First-principles data

| formula | case | method | theoretical band gap E_g [eV] | expt. |
|---|---|---|---|---|
| α-Ga2O3 | (10-11) surface, 4.1 Å film | HSE06@PBE | 4.0 | bulk Ga2O3 (α, corundum, R-3c): band gap = 5.1 eV |